Computed values

| compound | symmetry | case | functional | remark | energy relative to the Fm-3m order [meV/atom] |
|---|---|---|---|---|---|
| tetragonal vanadium molybdenum fluoride VMoF₆ | P4/mmm | ordered P4/mmm structure with 67% unlike-atom pairs | N12 | doubtful: it includes the strain energy of another functional's geometry | 60.28 |